Computed values

* wurtzite-derived zinc silicon nitride, +1.5% [100] uniaxial strain: PBEsol (remark: without LO-TO splitting) top optical phonon 918 cm⁻¹
* tetragonal Ca2MgPbGe2 (space group P-4m2), ε_biax = +2.4% in the (110) plane: PBE volume 30 Å³ per atom
* tetragonal Ti2NbRu3 (space group P4/mmm): PBEsol resistivity times mean free path, ρλ (along c) 24.96 10⁻¹⁶ Ω m²
* Th3Al2 (space group P4/mbm), +3% biaxial strain in the (001) plane: r²SCAN+SOC density of states within about 0.2 eV of the Fermi level 1.110 states/eV per atom, energy relative to the unstrained cell 15.53 meV/atom, mean in-plane stress, positive in tension 3.141 GPa
* monoclinic SiZr2TiO8 (space group C2/m): PBE hole mass (harmonic mean over directions) 1.998 m_e
* PtNi3Ge4 (space group P4/mmm), at 10 GPa: PBE calculated band gap 0.0 eV
* tetragonal RbLaHf2S6 (space group P4/mmm): PBE energy of formation -1.7 eV per atom
* trigonal Hf2ZrO6 (space group P-3m1): r²SCAN mean electron mass 1.12 electron masses